First-principles data

HSE06 run on La2 Pd1 Ru1 (Fm-3m, #225), neutral ruthenium monovacancy, 32-atom cell, from the pure elements (remark: doubtful: it includes the strain energy of another functional's geometry) finished: defect formation energy = 0.13 eV
r²SCAN+SOC run on In7 Rh4 Y3 (P-1, #2), neutral yttrium-on-rhodium antisite (9-fold site), 28-atom cell, from the pure elements (remark: doubtful: it includes the strain energy of another functional's geometry) finished: defect formation energy = 1.93 eV
HSE06 run on C2 Hf2 N3 Zr3 (Cm, #8), neutral zirconium monovacancy (next to 3 C and 3 N), 30-atom cell, from the pure elements (remark: doubtful: it includes the strain energy of another functional's geometry) finished: defect formation energy = 5.78 eV
r²SCAN+SOC run on Sr2AuIn6 (P-3), neutral In vacancy, 27-atom cell, from the pure elements (remark: doubtful: it includes the strain energy of another functional's geometry) finished: defect formation energy = 0.85 eV
r2SCAN run on Bi2 Sb2 Se3 Te3, neutral antimony-on-tellurium antisite (6-fold site) in a sheet, 20-atom cell, from the pure elements finished: defect formation energy = 1.25 eV
PET-OMat-S (machine-learned potential) run on Fe1 La1 Si3 (I4mm, #107), neutral iron monovacancy, 25-atom cell, from the pure elements finished: defect formation energy = 2.05 eV
r2SCAN run on As1 O1 Y1 Zn1 (R-3m, #166), neutral oxygen self-interstitial, 32-atom cell, from the pure elements finished: defect formation energy = -2.14 eV
r2SCAN run on Al2 Ga2 In1 P5 (Cm, #8), neutral gallium monovacancy (site 1 of 2), 30-atom cell, from the pure elements finished: defect formation energy = 5.16 eV
AM05 run on ordered Cs0.5Li0.5I (P4/nmm, #129), neutral iodine self-interstitial, 64-atom cell, from the pure elements (remark: doubtful: it includes the strain energy of another functional's geometry) finished: defect formation energy = 0.82 eV
r2SCAN run on W3Mo (I4/mmm), neutral W vacancy (site 1 of 3), 32-atom cell, W-rich finished: defect formation energy = 3.65 eV
PBEsol run on Cd1 S3 Te1 Zn3 (Cm, #8), neutral zinc monovacancy (site 1 of 3), 32-atom cell, from the pure elements (remark: doubtful) finished: defect formation energy = 2.39 eV
MACE-MPA-0 (machine-learned potential) run on Se1 Te5 Zr3 (P3m1, #156), neutral interstitial hydrogen atom, 36-atom cell, from the pure elements (remark: doubtful: it includes the strain energy of another functional's geometry) finished: defect formation energy = 0.54 eV